* clean AlAs(110), reaction H2Se(g) → SeH* + H* (dissociative adsorption; SeH goes to the Al atom and H to the As atom) at two bonded surface atoms (bare Al and bare As), 1.36 nm² cell: r2SCAN+rVV10 (remark: charges from the smooth valence density) effective Bader charge at the TS geometry of the As atom taking part in the reaction -1.61 e, effective Bader charge at the TS geometry of the Al atom taking part in the reaction 2.01 e, effective Bader charge at the TS geometry of the Se atom taking part in the reaction -0.40 e, effective Bader charge at the TS geometry of the H atom taking part in the reaction 0.07 e